Computed values

r²SCAN with independent particles and G0W0's gap, at 230 nm run on monoclinic ZrO2 (space group P21/c) finished: birefringence at 230 nm (if below the direct band gap) = 0.178, sub-direct-gap refractive index n(230 nm) = 2.46